Li2MnF4 (Aea2) | r2SCAN+U | net magnetization 0.00 μ_B/atom
Sr₂SiS₄ (P2₁/m) | r2SCANh | net magnetization 0.00 μ_B/atom
Ca₂PI (R3̄m) | r²SCAN | net magnetization 0.00 μ_B/atom
Sc2Fe3Ge (P63/mmc) | r²SCAN | net magnetization 0.00 μ_B/atom
MgNiSn (Pnma) | r²SCAN | net magnetization 0.00 μ_B/atom
NaVSi2O6 (C2/c) | r2SCAN+U | net magnetization 0.00 μ_B/atom
Ti₂FeH₂ (I4/mmm) | GGA-PBE | net magnetization 0.00 μ_B/atom
GaTaO₄ (I4₁md) | HSEsol | net magnetization 0.00 μ_B/atom
La₄O₄S₃ (Amm2) | HSE | net magnetization 0.00 μ_B/atom
MnHfF₆ (R3̄) | r2SCAN+U | net magnetization 0.00 μ_B/atom
Na3TaO4 (P2/c) | r²SCAN | net magnetization 0.00 μ_B/atom
PbMg(CO₃)₂ (R3̄) | r2SCAN+rVV10 | net magnetization 0.00 μ_B/atom